DFT results

La2MgIr4P3 (P-4m2) was studied in r²SCAN, where its V/N equals 17.5 Å^3/atom. Rh12FeMn3 (P4/mmm, tetragonal) was studied in r²SCAN, where its average volume of manganese atoms by Bader partitioning equals 9.8 Å^3, its average volume of iron atoms by Bader partitioning equals 9.8 Å^3 and its average volume of rhodium atoms by Bader partitioning equals 14.9 Å^3. Within r²SCAN, RhSr2O4 (I41/acd, tetragonal) is found to have a shear modulus of elasticity of 58.5 GPa, a Young's modulus of elasticity of 153 GPa, a Poisson coefficient of 0.31, a density ρ of 5.93 g/cm³, a bulk modulus B of 131 GPa and an elastic anisotropy index Aᵁ of 0.26. Pt2MoV (P4/mmm, tetragonal) was studied in r²SCAN, where its magnetic moment equals 0.11 Bohr magnetons per atom.